First-principles data

* NdBiO2Br2 [P4mm]: HSE06 (remark: 4f levels left out) theoretical least direct gap 3.41 eV
* Ba5F10H2Se3 [P1]: evGW0 theoretical band gap 3.46 eV
* BBr7S [Pc]: r²SCAN+rVV10 magnetic moment 0.00 μB per atom
* rhombohedral CoF6Zr [R-3]: r2SCAN largest atomic moment 2.63 μB, magnetisation 0.29 T